Simulation summary

Task: estimate the HSE06 result for the O_N–V_N complex in wurtzite aluminum nitride (charge -1, spin 1/2, about Cs symmetry, nucleus: Al with 4 N at 1.88 to 1.91 Å, 3.44 Å from the atom with the most spin, mean of 2 alike) (remark: the isotropic part lacks core polarization).
Answer: ²⁷Al principal hyperfine constant Aii (smallest in magnitude) 14.6 MHz, intermediate-magnitude principal component of A(²⁷Al) 14.7 MHz and largest-magnitude principal value of the ²⁷Al hyperfine tensor 18.0 MHz

Q: What does HSE06 give for C on Al's site next to a vacancy of O in α-Al2O3 [R-3c] (charge 0, spin 1/2, about C1 symmetry, nucleus: Al with 5 O at 1.85 to 2.00 Å and 1 C at 2.23 Å, 2.23 Å from the atom with the most spin) (remark: this charge is never the stable one; the isotropic part lacks core polarization)?
A: The ²⁷Al principal hyperfine constant Aii (smallest in magnitude) is 68.3 MHz, the intermediate-magnitude principal component of A(²⁷Al) is 68.7 MHz and the largest-magnitude principal value of the ²⁷Al hyperfine tensor is 90.6 MHz.